{"formula": "(100) face of Si0.5Ge0.5, 2×1 reconstructed and covered with one hydrogen per dimer atom, after gaining 1.6 HCl units per square nanometer", "case": "recoil ejection of Cl from the surface, outermost Cl atom with 1 Cl-Si bond to the surface, recoil along the outward surface normal, 1.22 nm² cell, 0 K", "xc": "r2SCAN molecular dynamics", "remark": "not checked against measurements; from the kinematics of one elastic head-on hit from behind, so not a sputtering threshold", "minimum He ion energy to give the threshold recoil [eV]": 13.2, "minimum Ne ion energy to give the threshold recoil [eV]": 5.22, "minimum Ar ion energy to give the threshold recoil [eV]": 4.85, "minimum Kr ion energy to give the threshold recoil [eV]": 5.78, "minimum Xe ion energy to give the threshold recoil [eV]": 7.21, "minimum electron energy to give the threshold recoil [keV]": 72.8}
{"formula": "Si(100)-(2×1):H surface (initially one H per dimer atom) with HCl added at a coverage of 2.5 nm⁻²", "case": "recoil ejection of H from the surface, H bonded to 1 surface Si atom and 0.32 Å lower than the highest atom, initial velocity along the outward normal, 1.18 nm² supercell, T = 0 K", "xc": "r2SCAN molecular dynamics", "remark": "this method missed its lab check on differences between elements' cohesive energies; from the kinematics of one elastic head-on hit from behind, so not a sputtering threshold", "minimum He ion energy to give the threshold recoil [eV]": 6.32, "minimum Ne ion energy to give the threshold recoil [eV]": 22.4, "minimum Ar ion energy to give the threshold recoil [eV]": 42.3, "minimum Kr ion energy to give the threshold recoil [eV]": 86.5, "minimum Xe ion energy to give the threshold recoil [eV]": 134, "minimum electron energy to give the threshold recoil [keV]": 1.86}
{"formula": "initially bare TiN(100), then modified (N replaced by 2 O: 5.6 per nm²)", "case": "recoil ejection of O from the surface, primary knock-on atom O, 0.02 Å deeper than the outermost atom, 2 O–Ti bonds to the slab, directed along the normal toward vacuum, 0.71 nm² cell, 0 K", "xc": "r2SCAN molecular dynamics", "remark": "not checked against measurements; from the kinematics of one elastic head-on hit from behind, so not a sputtering threshold", "minimum He ion energy to give the threshold recoil [eV]": 18.1, "minimum Ne ion energy to give the threshold recoil [eV]": 11.8, "minimum Ar ion energy to give the threshold recoil [eV]": 14.2, "minimum Kr ion energy to give the threshold recoil [eV]": 21.6, "minimum Xe ion energy to give the threshold recoil [eV]": 30.0, "minimum electron energy to give the threshold recoil [keV]": 78.7}
{"formula": "α-cristobalite SiO2(101) with 4.9 single silanols per nm², then modified (added HCl: 0.6 per nm²)", "case": "recoil ejection of Cl from the surface, Cl bonded to 1 surface Si atom and 1.59 Å lower than the highest atom, initial velocity along the outward normal, 1.63 nm² supercell, T = 0 K", "xc": "r2SCAN molecular dynamics", "remark": "not checked against measurements; from the kinematics of one elastic head-on hit from behind, so not a sputtering threshold", "minimum He ion energy to give the threshold recoil [eV]": 18.1, "minimum Ne ion energy to give the threshold recoil [eV]": 7.14, "minimum Ar ion energy to give the threshold recoil [eV]": 6.63, "minimum Kr ion energy to give the threshold recoil [eV]": 7.90, "minimum Xe ion energy to give the threshold recoil [eV]": 9.86, "minimum electron energy to give the threshold recoil [keV]": 97.4}
{"formula": "amorphous HfO2 with 6.7 OH per nm², then modified (OH replaced by Cl: 0.8 per nm²)", "case": "recoil ejection of Cl from the surface, kick along the outward normal to the Cl atom, which has 1 Cl-Hf bond to the surface and is outermost, 1.19 nm² cell at 0 K", "xc": "r2SCAN molecular dynamics", "remark": "not checked against measurements; the fragment may still share charge with the slab where its flight was stopped; a learned potential made the glass; from the kinematics of one elastic head-on hit from behind, so not a sputtering threshold", "minimum He ion energy to give the threshold recoil [eV]": 17.2, "minimum Ne ion energy to give the threshold recoil [eV]": 6.78, "minimum Ar ion energy to give the threshold recoil [eV]": 6.29, "minimum Kr ion energy to give the threshold recoil [eV]": 7.51, "minimum Xe ion energy to give the threshold recoil [eV]": 9.37, "minimum electron energy to give the threshold recoil [keV]": 92.9}
{"formula": "β-Si3N4(0001) with 6.0 Cl and 6.0 NH per nm²", "case": "recoil ejection of H from the surface, kick along the outward normal to the H atom, which has 1 H-N bond to the surface and lies 1.01 Å below the highest atom, 1.50 nm² cell at 0 K", "xc": "r2SCAN molecular dynamics", "remark": "not checked against measurements; from the kinematics of one elastic head-on hit from behind, so not a sputtering threshold", "minimum He ion energy to give the threshold recoil [eV]": 8.18, "minimum Ne ion energy to give the threshold recoil [eV]": 29.0, "minimum Ar ion energy to give the threshold recoil [eV]": 54.8, "minimum Kr ion energy to give the threshold recoil [eV]": 112, "minimum Xe ion energy to give the threshold recoil [eV]": 174, "minimum electron energy to give the threshold recoil [keV]": 2.41}
{"formula": "clean Cu(100) surface after addition of 3.9 Cl/nm²", "case": "recoil ejection of Cl from the surface, outermost surface Cl, 4-fold coordinated to Cu, kicked straight out along the normal, lateral cell area 1.01 nm², 0 K", "xc": "r2SCAN molecular dynamics", "remark": "this method missed its lab check on differences between elements' cohesive energies; the fragment may still share charge with the slab where its flight was stopped; from the kinematics of one elastic head-on hit from behind, so not a sputtering threshold", "minimum He ion energy to give the threshold recoil [eV]": 9.96, "minimum Ne ion energy to give the threshold recoil [eV]": 3.93, "minimum Ar ion energy to give the threshold recoil [eV]": 3.64, "minimum Kr ion energy to give the threshold recoil [eV]": 4.35, "minimum Xe ion energy to give the threshold recoil [eV]": 5.42, "minimum electron energy to give the threshold recoil [keV]": 55.6}
{"formula": "clean W(110) surface after addition of 7.1 O/nm²", "case": "recoil ejection of O from the surface, outermost surface O, 3-fold coordinated to W, kicked straight out along the normal, lateral cell area 0.85 nm², 0 K", "xc": "r2SCAN molecular dynamics", "remark": "this method missed its lab check on differences between elements' cohesive energies; from the kinematics of one elastic head-on hit from behind, so not a sputtering threshold", "minimum He ion energy to give the threshold recoil [eV]": 11.8, "minimum Ne ion energy to give the threshold recoil [eV]": 7.64, "minimum Ar ion energy to give the threshold recoil [eV]": 9.23, "minimum Kr ion energy to give the threshold recoil [eV]": 14.0, "minimum Xe ion energy to give the threshold recoil [eV]": 19.5, "minimum electron energy to give the threshold recoil [keV]": 52.3}
{"formula": "clean Ru(0001) surface after addition of 11.9 Cl/nm²", "case": "recoil ejection of Cl from the surface, outermost Cl atom with 1 Cl-Ru bond to the surface, recoil along the outward surface normal, 0.76 nm² cell, 0 K", "xc": "r2SCAN molecular dynamics", "remark": "this method missed its lab check on differences between elements' cohesive energies; from the kinematics of one elastic head-on hit from behind, so not a sputtering threshold", "minimum He ion energy to give the threshold recoil [eV]": 7.82, "minimum Ne ion energy to give the threshold recoil [eV]": 3.09, "minimum Ar ion energy to give the threshold recoil [eV]": 2.86, "minimum Kr ion energy to give the threshold recoil [eV]": 3.41, "minimum Xe ion energy to give the threshold recoil [eV]": 4.26, "minimum electron energy to give the threshold recoil [keV]": 44.2}